[r²SCAN] NbV2Zn3 (space group C2/m) (remark: without LO-TO splitting): highest optical phonon frequency at Γ = 280 1/cm
[PBEsol] tetragonal MoRuW (space group #129): DOS near EF (about ±0.2 eV) = 0.734 states/eV per atom, VRH shear modulus G = 90.67 GPa, Hill-averaged Young's modulus = 245.7 GPa, C11 = 377.3 GPa, C12 = 279.6 GPa, C13 = 230.4 GPa